Simulation summary

Calculations on a Zn atom (bonded to 4 O; 3.40 Å from the defect) at interstitial H (charge -1; as H on metal; nearest metals Ga at 1.6 Å, Ga at 2.1 Å, Zn at 3.3 Å, In at 3.3 Å and Ga at 3.3 Å) in amorphous InGaZnO4 with r2SCAN meta-GGA (remark: such values missed their lab check; a learned potential made the glass; usually not the lowest form at this charge) yield a C_Q(⁶⁷Zn) of 29.3 MHz and a quadrupolar asymmetry parameter ηQ of 0.28.